DFT results

the gas-phase reaction Cu[MeC(NMe)2] + Cl → Cu(CH3NC(CH2)NCH3) + HCl (Me-amd: N,N'-dimethylacetamidinate) was studied in ωB97X-D3(BJ), where its Hirshfeld charge on the Cu in the first product equals 0.38 e, its Cl-H distance (new bond in the second product) equals 1.28 Å, its Cl-H Mayer bond order (new bond in the second product) equals 0.99 and its Hirshfeld charge on the Cl in the second product equals -0.13 e. Within ωB97X-D3(BJ), the gas-phase reaction of copper acetylacetonate, Cu(acac)2, with atomic chlorine to form Cu(CH3C(O)CHC(CH2)O)(acac) and HCl (acac: acetylacetonate) is found to have a Hirshfeld charge on the Cu in the first product of 0.65 e, a Cl-H distance (new bond in the second product) of 1.28 Å, a Cl-H Mayer bond order (new bond in the second product) of 0.99 and a Hirshfeld charge on the Cl in the second product of -0.13 e.